crystal; symmetry; theory; remark; result
LaYTaNbO8; P2; DFT (PBEsol); -; average electron effective mass 2.10 m₀
Cu2ScGaO4; P-3m1; DFT (PBEsol); doubtful; bulk modulus B 154 GPa